GaAlPAs [Pmm2, #25], at a pressure of 3 GPa by DFT-PBEsol => lowest optical phonon at the zone centre (negative if imaginary) 87.15 cm⁻¹, mean electronic relative permittivity 10.15, long-wavelength refractive index (mean over directions) 3.186
C2N2Se3 [Pnma, #62] by HSE06+D3(BJ) => lowest optical phonon at the zone centre (negative if imaginary) 29.26 cm⁻¹
Y2ZrO2 [I4/mmm] by DFT-PBEsol => lowest optical phonon at the zone centre (negative if imaginary) 72.82 cm⁻¹
TiNi2Al5 [I4/mmm] by EAM (force field) (remark: doubtful: it relaxed to a cell whose proportions differ from the given one's by over 8%) => lowest optical phonon at the zone centre (negative if imaginary) 114.8 cm⁻¹